{"formula": "amorphous InGaZnO4", "case": "O atom (bonded to 1 In and 2 Ga at 1.85 to 2.16 Å), defect-free, quenched sample 1", "xc": "LAK on r2SCAN geometries", "remark": "such values missed their lab check; a learned potential made the glass", "C_Q (e²qQ/h) of ¹⁷O [MHz]": 4.93}